{"compound": "ethylenediamine-assisted Si–O hydrolysis step in the aqueous etching of SiO₂ (modeled by the Si(OH)₃-OSi(OH)₃ cluster)", "system": "with 3 extra explicit water molecules and 1 M etchant, via an associative route", "method": "ωB97M-V/SMD//B3LYP-D4", "remark": "this method missed its lab check", "gas-phase electronic part of the Gibbs energy barrier at 25 °C [kJ/mol]": -64.1, "continuum solvation part of the Gibbs energy barrier at 25 °C [kJ/mol]": 15.7, "zero-point part of the Gibbs energy barrier at 25 °C [kJ/mol]": 24.4, "thermal enthalpy part of the Gibbs energy barrier at 25 °C [kJ/mol]": -7.0, "entropic (-TΔS) part of the Gibbs energy barrier at 25 °C [kJ/mol]": 71.2}
{"compound": "B–O bond cleavage in BF₂-OSi(OH)₃ (a borosilicate glass cluster model) by HF in aqueous solution", "system": "with 3 extra explicit water molecules and 1 M etchant, via an associative route", "method": "ωB97M-V/SMD//B3LYP-D4", "remark": "this method missed its lab check", "electronic energy of the reactant complex relative to the separated reactants [kJ/mol]": -44.4, "electronic energy of the first transition state relative to the separated reactants (B-F forms and H transfer) [kJ/mol]": -42.4, "electronic energy of the intermediate relative to the separated reactants (adduct) [kJ/mol]": -112.1, "electronic energy of the product complex relative to the separated reactants [kJ/mol]": -104.5}